Calculated properties

compound, space group, case, theory, remark, result
Bi2Sb2S3, "R-3m, No. 166", -, r²SCAN+rVV10, -, D_calc 6.48 g/cm³; formation energy ΔEcp relative to the most competing phases 36 meV/atom; atomisation energy per atom 3.13 eV per atom; Fermi-level density of states 0.03 per eV per atom
Ta3Ca2N6, "P63/mcm, No. 193", -, DFT (r2SCAN), -, cell volume per atom 13.1 Å3/atom
GaBiSe3, "Ama2, No. 40", -, r²SCAN+rVV10, -, heat of formation -0.53 eV per atom
Ga3Te2S, "C2/m, No. 12", -, optB86b-vdW, -, D_calc 4.93 g/cm³; formation energy ΔEcp relative to the most competing phases 37 meV/atom
Mo12ZrLu6EuO48, "P1, No. 1", -, PBE0, -, heat of formation -2.55 eV per atom
Rh7Ag24GdF48, "P-1, No. 2", -, DFT (r2SCAN), the magnetic order is undecided, total magnetic moment per atom 0.09 μB/atom
Mn2IrAu, P4/mmm, "(001) surface, slab: large", RPBE, -, ΔE_H (RPBE) 0.02 eV; ΔE_N (RPBE) -0.08 eV; ΔE_H* − ΔE_N* (RPBE) 0.10 eV
Al2Ti3Si4(0 0 1) surface, "Amm2, No. 38", slab: large, RPBE, -, ΔE_H (RPBE) -0.14 eV
CrPSe3, "C2/m, No. 12", -, DFT (r2SCAN), -, largest atom-resolved magnetic moment 3.53 μB; magnetisation μ0M 0.00 T; absolute value of the spin polarization at EF 0.00 %; FM stabilisation energy against the most favourable competing order -20 meV per magnetic atom
Zr4CuAl7, P-3m1, (11-22) surface, DFT (r2SCAN), -, γ_surf 1.84 J/m^2
Ti4NiCd4, I4/mmm, (110) surface, DFT (r2SCAN), -, work function Φ 3.95 eV
V4HfO12, "P21, No. 4", -, hybrid DFT (HSE06), -, calculated minimum direct band gap 3.75 eV; D_calc 2.99 g/cm³; formation energy ΔEcp relative to the most competing phases 23 meV/atom